reaction NH3* + Cl* → NH2* + HCl* on Si-terminated tetragonal MoSi2(112) / r2SCAN+rVV10//rev-vdW-DF2 (remark: the same calculation in rev-vdW-DF2 missed its lab check; a lower minimum lies just before the saddle) / activation barrier from the separately adsorbed reactants 1.33 eV
Ge-Ge bond oxidation by aqueous H2O2 in wet etching of germanium (modeled as a Ge(GeH3)2(OH)-GeH3 cluster), oxidation by a one-step mechanism, 1 mol dm⁻³ etchant, 3 explicit water molecules added / B3LYP-D4/C-PCM (remark: this method missed its lab check; B3LYP-D4 and ωB97M-V disagree, so the saddle may be misplaced; ωB97M-V's barriers for Ge and SiGe are far above those from measured etch rates) / Gibbs energy rise at 25 °C (between the two points that set ωB97M-V's barrier) 124.9 kJ/mol
the gas-phase dissociative electron attachment e⁻ + Pt(CO)3(PH3) → Pt(CO)2(PH3)⁻ + CO / ωB97M-V//ωB97X-D3(BJ) (remark: not checked against measurements) / thermochemical threshold energy at 0 K 0.05 eV
a-SiO2 slab with 4.1 surface OH per nm², reaction Ru(tmm)(CO)3 → Ru(tmm)(CO)2* + CO (Ru(tmm)(CO)3 = tricarbonyl(trimethylenemethane)ruthenium) at a full inhibitor layer of acetic acid (bound by AcOH + OH* → C2H3O2* + H2O; 3.4 per nm²), A = 1.45 nm², P = 10 Pa / transition-state theory on HSE06-D3(BJ)//r2SCAN+rVV10 (remark: not checked against measurements; from a constrained structure, not a true saddle; one patch of a glass that a learned potential made; the constraint may raise the top; the slab has a lower form; with estimated vibrations) / log10 of the net rate per site in s⁻¹, ignoring competing reactions (150 °C) -19.5 / log10 of the net rate per site in s⁻¹, ignoring competing reactions (250 °C) -16.1 / log10 of the net rate per site in s⁻¹, ignoring competing reactions (350 °C) -13.8
the reaction CH3CH2CH3* → CH3CHCH3* + H* on Si-terminated C54-TiSi2(111) / harmonic transition-state theory on r2SCAN+rVV10//rev-vdW-DF2 (remark: the same calculation in rev-vdW-DF2 missed its lab check on barriers) / log10 of the forward rate constant in s⁻¹ (200 °C) -3.2 / log10 of the forward rate constant in s⁻¹ (300 °C) -0.7 / log10 of the forward rate constant in s⁻¹ (400 °C) 1.1 / log10 of the backward rate constant in s⁻¹ (300 °C, per site at unit coverages) 0.6 / log10 of the reaction probability per collision from the gas (300 °C) -13.3
interstitial O atom at the boundary between fcc Rh grains meeting on (1 -4 1)/(-11 -4 5), asymmetric Σ27, 35.4°, site ranked 132 of 146 by stability with a machine-learned interatomic potential (1 = most stable), 1.09 solute atoms/nm² / r²SCAN / shortest O-Rh distance 1.98 Å / Bader charge of the O solute -0.89 e / Voronoi volume of the O solute 10.6 Å³
bare Cu(100), ordered monolayer of the thiol C12H10S (R-SH → RS* + ½ H2, R = biphenyl-4-yl), 5.26 molecules per nm², 2 per cell / rev-vdW-DF2 (remark: without the metal adatoms that real thiolates bind) / mean number of bonds to the surface 4 per molecule / mean bond length from the molecule's S to the surface's Cu 2.34 Å
TiC (space group Fm-3m), slip by 1/2[1-10] on (111) / LDA on r2SCAN geometries (remark: not checked against measurements) / unstable stacking fault energy (also relaxed sideways) 3053 mJ/m²
Ga-Zn-O in the amorphous phase (Ga:Zn at. ratio 5:1), O atom (bonded to 4 Ga; 3.58 Å from the defect) at an O vacancy holding one H (charge -1; as H on metal; the missing O was bonded to 2 Ga and 1 Zn; nearest metals Ga at 1.2 Å, Ga at 1.8 Å, Zn at 2.5 Å, Ga at 3.3 Å and Ga at 3.3 Å) / HSE06 on r2SCAN geometries (remark: such values missed their lab check; a learned potential made the glass; metals trap two of the electrons, and in HSE06 such forms are almost never as stable as charge +1; the sign means little, as η is near 1) / quadrupole coupling C_Q of ¹⁷O 1.35 MHz
reaction Ni(Cp)* → Ni* + (Cp)* on Ni(111) / RPBE//rev-vdW-DF2 (remark: this method puts whole depositions too far uphill) / reaction energy (each species adsorbed separately) 0.79 eV
gaseous GeH3(CF3)⁻, doublet, anion of: (trifluoromethyl)germane / ωB97X-D3(BJ) (remark: the ion is at best metastable) / Hirshfeld charge on the Ge atom -0.12 e / least positive Hirshfeld charge on one H atom -0.17 e / most positive Hirshfeld charge on one H atom -0.13 e / Hirshfeld charge on the trifluoromethyl ligand -0.45 e / Hirshfeld spin population on the Ge atom 0.55 / lowest Hirshfeld spin population on one H atom 0.00
Nb(110) with its terrace covered by 4.9 Cl per nm², etch step *NbCl2 + *Cl → NbCl3(g) (the Nb is an adatom, and takes Cl from the terrace), surface unit cell of 1.23 nm² / rev-vdW-DF2//r2SCAN+rVV10 (remark: not checked against measurements; the open-shell product is less sure) / reaction energy (to the separated products) 4.96 eV / desorption energy of the gaseous product 4.83 eV
fcc Ir(111) surface covered by a thin IrO2 layer quenched from the melt, overlayer of 41 atoms/nm², configurational average (n = 2), 102 Å² surface supercell / PBEsol with spin–orbit coupling + Boltzmann transport (remark: the same calculation in r2SCAN missed its lab check; a learned potential made the layer) / diffuseness 1 - p of electron scattering (share of drift momentum lost, 0 if specular) 0.823 / added resistivity times thickness per surface of a thick film 5.13 μΩ cm nm
one N atom replacing one O atom in a-InGaZnO4 at a reduced density of 4.75 g/cm³, parent site O, CN = 3: Ga 1.82 Å, In 2.15 Å, In 2.16 Å, Fermi level: CBM, references: ½N2, ½O2 / r²SCAN (remark: a learned potential made the glass; not checked against measurements, and a related check on crystals missed; one site in one model; the holes would rather be in the valence band) / formation energy (charge +1) 6.20 eV
an isolated pair of neutral Be and Kr atoms, lowest electronic state found, relative to the separate atoms / scalar-relativistic ωB97M-V (remark: not checked against measurements) / interaction energy (1.4 Å apart) 9.135 eV / interaction energy (1.5 Å apart) 6.482 eV / interaction energy (1.6 Å apart) 4.723 eV / interaction energy (1.8 Å apart) 2.725 eV / interaction energy (2 Å apart) 1.707 eV / interaction energy (2.2 Å apart) 1.100 eV
the gas-phase reaction Be(OMe)2 → BeH(OMe) + HCHO / transition-state theory on CCSD(T)//PBE0-D3(BJ) (remark: not checked against measurements) / log10 of the high-pressure rate constant in s⁻¹ (200 °C) -13.0 / log10 of the high-pressure rate constant in s⁻¹ (300 °C) -8.5 / log10 of the high-pressure rate constant in s⁻¹ (400 °C) -5.3
reaction of H3PO4 with Ga(OH)2(H2O)–AsH2 (model compound for GaAs) that cleaves the Ga–As linkage in aqueous solution, pathway with the entering group first bound to the metal, at 1 M etchant with 4 more explicit waters / ωB97M-V/C-PCM//B3LYP-D4 (remark: this method missed its lab check; the metal has fewer neighbors than in many solids, so may react far more easily than its film; the metal may hold too few waters; ωB97M-V's barriers on metals are below measured ones) / Gibbs energy barrier at 25 °C (largest rise from the reactants or any minimum reached first) 106.1 kJ/mol / log10 of the Eyring rate per bond in s⁻¹ (25 °C, 1 mol/L of etchant) -5.8
isolated Se⁰–Ta⁰ atom pair, sign convention: + for a positive Ta end, state: lowest found / scalar-relativistic r2SCAN / dipole moment (1.4 Å apart) 0.14 D / dipole moment (1.5 Å apart) 0.82 D / dipole moment (1.6 Å apart) 1.31 D / dipole moment (1.8 Å apart) 2.01 D / dipole moment (2 Å apart) 2.68 D
gas-phase dissociative electron attachment e⁻ + SnCl3(NHtBu) → SnCl3 + NHtBu⁻ / r2SCAN-D4//ωB97X-D3(BJ) (remark: not checked against measurements) / thermochemical threshold energy at 0 K 1.95 eV
gaseous Mo(CNMe)⁻, quartet, anion of: (methyl isocyanide)molybdenum / ωB97X-D3(BJ) / zero-point energy 1.243 eV / lowest harmonic wavenumber 122 cm-1 / highest harmonic wavenumber 3081 cm-1
t-ZrO2 (110) slab in vacuum (P42/nmc, 6 cation layers), 2 oxygen per 26 Å² of each face exchanged for 2 fluorine apiece, indices for lattice parameters 3.6, 3.6 and 5.2 Å / one-shot HSE06 on r2SCAN+rVV10 orbitals and geometries (remark: not checked against measurements; it may have no barrier to the lower form; only metastable) / surface energy (mean of both faces, relative to the crystal and free HF and H2O at 0 K) -1.35 J/m2 / energy relative to the bulk monoclinic (P21/c) phase and free HF and H2O at 0 K -276.4 meV per cation / energy change from the bare film (per O replaced by 2 F, taking up HF and giving off H2O, negative if favorable) -2.593 eV / change in ionisation energy from the bare film (from the bulk band edge, mean of both faces) 0.15 eV
bare NiAl(110), C atom (in C3NiO3; bonded to O and Ni, and to Ni of the surface; one of 2 alike) of reacted Ni(CO)4 (split into C3NiO3 (on Al and Ni) and CO (on Ni)), coverage 1.08 per nm² / RPBE ΔSCF on r2SCAN+rVV10 geometries (remark: its lab check passed, but had no case like this; other products may be lower) / core-level C 1s binding energy (from the Fermi level, calibrated to one measured line) 285.72 eV
gas-phase DEA pathway from TiCl(OH)2 to the fragment anion OH⁻ and its neutral counterpart TiCl(OH) / r2SCAN-D4//ωB97X-D3(BJ) (remark: not checked against measurements) / thermochemical threshold energy at 0 K 3.47 eV
CF3CO adsorbed on the Ir(211) surface / rev-vdW-DF2 (remark: this method missed its lab check) / formation energy (against H2O(g), CH4(g), HF(g) and H2(g)) 3.12 eV
amorphous mixed oxide of indium, gallium and zinc in the atomic proportions 2:2:1, O atom (bonded to 3 In; 3.07 Å from the defect) at interstitial H (charge +1; as a hydroxyl; nearest metals Ga at 2.4 Å, In at 2.6 Å, In at 2.7 Å, In at 3.0 Å and Ga at 3.3 Å) / r²SCAN (remark: not checked against measurements; a learned potential made the glass; includes a lasting rearrangement of the glass; without the cell's charged background, about 0.2 eV higher per unit of positive charge; with the core hole its sign may differ) / initial-state O 1s binding-energy shift (relative to its element's mean in the defect-free film) -0.02 eV / initial-state O 1s binding-energy shift (relative to the same atom without the defect) 0.03 eV
Si-terminated NiSi2(111) with one Ni atom 3.8 Å below the surface replaced by As / rev-vdW-DF2 (remark: this method missed its lab check on pure metals) / substitution energy (As taken from gaseous AsH3 minus 3/2 H2, Ni returned to ferromagnetic solid Ni) 3.27 eV
Lu-Ni-Ga compound Lu6Ni2Ga (space group Immm), structure optimized with r2SCAN, axes chosen so that c > b > a / PBEsol + Boltzmann transport with a constant mean free path (remark: not checked against measurements) / transverse orbital magnetoresistance Δρ/ρ (averaged over three axes, with field times mean free path at 100 T nm) 4.4 % / transverse orbital magnetoresistance Δρ/ρ (averaged over three axes, with field times mean free path at 1000 T nm) 95 % / longitudinal orbital magnetoresistance Δρ/ρ (averaged over three axes, with field times mean free path at 100 T nm) 2.1 % / longitudinal orbital magnetoresistance Δρ/ρ (averaged over three axes, with field times mean free path at 1000 T nm) 32 %
h-BN (space group P63/mmc), Mn interstitial / HSE06 (remark: a lower state may be missing; this method missed its lab check on levels) / emission width at 300 K (electron capture at charge +2) 0.53 eV
In-Zn-O in the amorphous phase (In:Zn at. ratio 1:2), Zn atom (bonded to 4 O; 3.60 Å from the defect) at an O vacancy holding two H (charge 0; as two H on metals; the missing O was bonded to 4 In; nearest metals In at 2.3 Å, In at 2.6 Å, In at 2.6 Å, In at 2.8 Å and Zn at 3.0 Å) / r²SCAN (remark: not checked against measurements; a learned potential made the glass; with the core hole its sign may differ) / initial-state Zn 1s binding-energy shift (relative to its element's mean in the defect-free film) 0.28 eV / initial-state Zn 1s binding-energy shift (relative to the same atom without the defect) 0.01 eV
a-Si3N4 with an areal density of 4.3 per nm² for NH2 and 4.3 per nm² for NH, reaction N-H* + Ru(tmm)(CO)3 → N-Ru(CO)3(tmm·H)* (Ru(tmm)(CO)3 = tricarbonyl(trimethylenemethane)ruthenium) at a full inhibitor layer of hexafluoroacetylacetone (enol) (bound by Hhfac + NH2* → C5HO2F6* + NH3; 1.7 per nm²), A = 1.16 nm², P = 10 Pa / transition-state theory on optB88-vdW//r2SCAN+rVV10 (remark: not checked against measurements; from a constrained structure, not a true saddle; its edge-sharing tetrahedra may be unusually reactive; one patch of a glass that a learned potential made; the product can fall back, so it assumes a further step that takes 1 s; the slab has a lower form; with estimated vibrations) / log10 of the net rate per site in s⁻¹, ignoring competing reactions (150 °C) -25.6 / log10 of the net rate per site in s⁻¹, ignoring competing reactions (250 °C) -22.2 / log10 of the net rate per site in s⁻¹, ignoring competing reactions (350 °C) -20.8
Ru2Si (ruthenium silicide) (space group Pnma), vacancies created by randomly removing Ru atoms, 9% of Ru sites, equivalent to 6.2 per 100 total lattice sites / PBEsol / shortest distance from Si to the nearest Si 2.76 Å / shortest distance from Si to the nearest Ru 2.27 Å / shortest distance from Ru to the nearest Ru 2.51 Å
Mo(110), with half a layer of O in threefold hollows (2×1), Ru atom (in C8H10O2Ru; bonded to 6 C, and to O and 2 Mo of the surface) of reacted tricarbonyl(2,3-dimethylbutadiene)ruthenium (split into C8H10O2Ru (on Mo and O) and CO (on Mo)), coverage 0.89 per nm² / r2SCAN on r2SCAN+rVV10 geometries (remark: other products may be lower) / Bader charge of Ru (ground state) 0.64 e / Bader charge of Ru (with the core hole, counting its charge) 0.29 e / adsorbate's gain of Bader electrons with the core hole (which overstates the charge transfer) 1.03